Computed values

- Fe₂SrAs₂, (101) surface slab, thickness ~8 Å, Bi replacing the outermost As atoms: DFT (r2SCAN) density of states within about 0.2 eV of the Fermi level 0.529 states/eV per atom, spin polarisation near the Fermi level -5.66 %, largest spin moment on one atom 2.748 μB
- AlOCl (Pmmn, orthorhombic), two-dimensional structure, thickness of 2 layers: PBE+D3 ionization energy 7.9 eV
- LiPd2Sb (Fm-3m), (110) surface, 11.3 Å film: DFT (r2SCAN) work function 4.3 eV
- ordered BiSbSe₁.₅Te₁.₅ (010) surface (Cm, monoclinic), 4.2 Å thick film: DFT (PBE) electron affinity 3.4 eV
- CaC2 (Cmcm), (001) surface, 7.1 Å film: DFT-LDA density of states within about 0.2 eV of the Fermi level 0.276 states/eV per atom
- Cu₂O (111) surface (Pn3̄m, cubic), 7.5 Å thick film: hybrid DFT (HSE06) calculated band gap 1.9 eV; vs measured: bulk Cu2O (cuprite, Pn-3m): band gap = 2.17 eV
- PbZnCl₆, two-dimensional structure: DFT (r2SCAN) ionization energy 8.4 eV
- cubic SrTiO3 (Pm-3m), neutral Ti vacancy, 40-atom cell: DFT (PBEsol) mean outward shift of the defect site's first shell of neighbours 0.079 Å, largest shift of a host atom 0.124 Å
- NbN (110) surface (I4₁md, tetragonal), 6.2 Å thick film: PW91 (remark: doubtful: it includes the strain energy of another functional's geometry) surface energy 2.7 J/m2
- VTiSi₄ (P2₁/m, monoclinic), Mo incorporated on the vanadium sublattice, 1 out of 4: DFT (r2SCAN) (remark: doubtful: it includes the strain energy of another functional's geometry) substitution energy 0.5 eV
- SnNiAuIn (P3m1, trigonal): MACE-MPA-0 (machine-learned potential) lowest optical phonon at the zone centre (negative if imaginary) 82.59 cm⁻¹
- In₅GaN₆ (P3m1, trigonal), neutral native In interstitial, 36-atom supercell: DFT (PBE) largest shift of a host atom 1.490 Å
- TiCo7Al6 (P4/mmm): DFT (PBE) formation energy -0.5 eV/atom
- Ti3Co2PtGeSi2 (Amm2): DFT (PBEsol) density 7.994 g/cm³, mean distance to the nearest neighbour 2.397 Å, lattice constant a 3.771 Å, lattice constant b 10.38 Å, lattice constant c 6.215 Å, mean distance from Co to its 12 nearest neighbours 2.661 Å
- ScLi (100) surface (P4/nmm, tetragonal), 9.6 Å thick film: BLYP density of states within about 0.2 eV of the Fermi level 1.326 states/eV per atom
- AgCu₃I₄ (P4̄3m, cubic), Cd incorporated on the Ag sublattice, 1 out of 4: DFT (r2SCAN) net spin moment of the cell 0.990 μB, largest spin moment on one atom 0.204 μB
- B20 NiSi (P213): vdW-DF2 (remark: doubtful: it includes the strain energy of another functional's geometry) formation energy 0.0 eV/atom; vs measured: NiSi (Pnma): formation enthalpy = -20.6 kcal/mol (298 K)
- AlGaNAs (112̄0) surface (P3m1, trigonal), 5.4 Å thick film: LDA+SOC ionization energy 5.3 eV
- ordered Ga₀.₅Al₀.₅Sb₀.₅As₀.₅ (P3m1, trigonal): HSE06@PBE calculated band gap 0.9 eV
- hcp Al (P63/mmc), neutral N interstitial, under -2.4% of biaxial strain in the (0001) plane, 36-atom cell, from the pure elements: SevenNet-0 (machine-learned potential) formation energy -0.8 eV
- WMoGe2Si2, (100) film, about 8 Å thick (on the ordered crystal's own axes), with Hf for the outermost Ge: DFT (PBE) work function 3.2 eV
- AlGa₅As₆ (C222, orthorhombic): DFT (r2SCAN) calculated band gap 1.2 eV
- TiSe (Pnma), (100) surface, 12.8 Å film: RPBE (remark: doubtful: the cells may differ in a second way, such as a distortion that only some of them made, so their differences needn't come from the stated change) density of states within about 0.2 eV of the Fermi level 0.916 states/eV per atom
- Sn₃CGe₂ (P3m1, trigonal): DFT (r2SCAN) (remark: doubtful) density of states within about 0.4 eV of the Fermi level 0.119 states/eV per atom